Simulation summary

Q: What does HSE06+D3(BJ) give for ordered Hf₀.₅Zr₀.₅Si₀.₅Ge₀.₅O₄ (space group I4̄, tetragonal) (remark: doubtful: it includes the strain energy of another functional's geometry)?
A: The energy relative to the composition-weighted average of HfZrGe₂O₈ and HfZrSi₂O₈ in their I4̄ forms is 5.105 meV atom⁻¹.